DFT results

Compound & Case & Theory & Remark & log10(r$_{net}$ / s⁻¹) per site at 150 °C, competing reactions neglected & log10(r$_{net}$ / s⁻¹) per site at 250 °C, competing reactions neglected & log10(r$_{net}$ / s⁻¹) per site at 350 °C, competing reactions neglected \\
\hline
OH-terminated amorphous Ta$_2$O$_5$ (4.7 OH nm⁻²) & reaction [C4H9O3P]H* + Hf(NMe2)4 → [C4H9O3P]Hf(NMe2)3* + HNMe2 (Hf(NMe2)4 = tetrakis(dimethylamido)hafnium) at a full inhibitor layer of butylphosphonic acid (bound by BuPO3H2 + OH* → PC4H10O3* + H2O; 4.7 per nm²), 1.27 nm² cell, gas at 10 Pa & transition-state theory on optB88-vdW//r²SCAN+rVV10 & not checked against measurements; an unconfirmed saddle; one patch of a glass that a learned potential made; the separated products may be too high; the slab has a lower form; with estimated vibrations & -7.0 & -6.4 & -6.0 \\